With HSE06 + transition-state theory with a kT/h prefactor, we obtain for the •Ge≡O3 defect near the GeO2/Ge(001) interface (3.7 Å into the amorphous GeO2 from interface 2, total charge 0, reaction: Ge-Cl + H2O → Ge-OH + HCl) (remark: one path at one site in one model; not checked against measurements) a common logarithm of the forward rate coefficient in s⁻¹, with zero-point correction, at 125 °C of 6.2, a common logarithm of the forward rate coefficient in s⁻¹, with zero-point correction, at 400 °C of 9.2, a base-10 logarithm of the reverse rate constant (s⁻¹) including zero-point energy at 125 °C of -0.4 and a base-10 logarithm of the reverse rate constant (s⁻¹) including zero-point energy at 400 °C of 5.3.
With r2SCAN + transition-state theory with a kT/h prefactor, we obtain for a Si dangling bond (backed by two Si and one O) near the interface of HfO2/SiO2 on Si(001) (model 2) (0.5 Å into the Si from interface 1, the upper (001) face of Si against SiO2, total charge 0, reaction: Si• + HF → Si-F + H) (remark: one path at one site in one model; the released atom ends up bonded, not free; the reactants have a lower arrangement; not checked against measurements) a common logarithm of the forward rate coefficient in s⁻¹, with zero-point correction, at 125 °C of 2.9 and a common logarithm of the forward rate coefficient in s⁻¹, with zero-point correction, at 400 °C of 7.2.
With HISS + transition-state theory with a kT/h prefactor, we obtain for a Si dangling bond (backed by two Si and one O) near the interface of SiO2 on Si(001) (1.2 Å into the Si from interface 1, total charge 0, reaction: Si-H → bare Si + H on a nearby anion) (remark: one path at one site in one model; the same calculation in HSE06 missed its lab check) a common logarithm of the forward rate coefficient in s⁻¹, with zero-point correction, at 125 °C of -29.2 and a common logarithm of the forward rate coefficient in s⁻¹, with zero-point correction, at 400 °C of -11.8.
Calculations on a regular Si-N bond near the interface of nitrided SiO2 on the polar faces of 4H-SiC (0.3 Å into the amorphous SiO2 from interface 1, the Si face, (0001), of 4H-SiC against nitrided SiO2, total charge 0, reaction: Si-N + NH3 → Si-NH2 + H-N) with RPBE + transition-state theory with a kT/h prefactor (remark: one path at one site in one model; more than one step, with one saddle converged; not checked against measurements) yield a common logarithm of the forward rate coefficient in s⁻¹, with zero-point correction, at 125 °C of -21.0, a common logarithm of the forward rate coefficient in s⁻¹, with zero-point correction, at 400 °C of -6.9, a base-10 logarithm of the reverse rate constant (s⁻¹) including zero-point energy at 125 °C of 2.9 and a base-10 logarithm of the reverse rate constant (s⁻¹) including zero-point energy at 400 °C of 7.2.